Simulation summary

At the r2SCAN with semicore states level, an O atom (bonded to 1 In and 2 Ga at 1.83 to 2.35 Å) in a-InGaZnO4 cooled at a rate of 3 × 10¹² K/s (pristine, quenched model 4) (remark: such values missed their lab check; a learned potential made the glass) shows a ¹⁷O quadrupole coupling constant (C_Q) of 5.58 MHz.